DFT results

r²SCAN+rVV10 gives a 5-layer stack of MoS2 in AbA BcB CaC AbA CaC stacking (sites lettered from the bottom, anions in capitals) (remark: not checked against measurements) a K-point conduction-band minimum (CBM) measured from the upper-surface vacuum level of -4.495 eV, a layer 1 contribution to the CBM (layers counted from the bottom) of 100 %, a layer 2 contribution to the CBM (layers counted from the bottom) of 0.00 %, a layer 3 contribution to the CBM (layers counted from the bottom) of 0.00 %, a layer 4 contribution to the CBM (layers counted from the bottom) of 0.00 % and a layer 5 contribution to the CBM (layers counted from the bottom) of 0.00 %.